DFT results

Crystal & System & Functional & Net spin on all the Cl atoms [electrons] & Net spin on all the O atoms [electrons] & Net spin on all the Ta atoms [electrons] & Net spin on all the Zr atoms [electrons] \\
\hline
monoclinic ZrO$_{2}$ & Cl$_\text{O}$-Ta$_\text{Zr}$ complex, +1 charge state, spin-1/2, at the O site with 3 Zr neighbors at an average distance of 2.09 Å, near-C1 symmetry & PBEsol on HSE06 geometries & 0.03 & 0.28 & 0.49 & 0.20 \\